formula; space group; system; functional; remark; mean phonon-defect scattering rate (2 THz) [ns⁻¹]; mean phonon-defect scattering rate (3 THz) [ns⁻¹]; mean phonon-defect scattering rate (4 THz) [ns⁻¹]; mean phonon-defect scattering rate (6 THz) [ns⁻¹]; mean phonon-defect scattering rate (8 THz) [ns⁻¹]; mean phonon-defect scattering rate (12 THz) [ns⁻¹]
4H-SiC; P63mc; Rh on C's site, 4H polytype, quasi-cubic (k) C site, charge +1, no free-carrier scattering, 1e20 defects/cm³; HSE06 (partly with r2SCAN force constants) + T-matrix and Boltzmann transport; "the same calculation in r2SCAN missed its lab check on dopants that give free carriers; the defect's scattering is probably a little low; from a small supercell, whose images affect the defect strongly"; 2.0; 260; 350; 71; 120; 170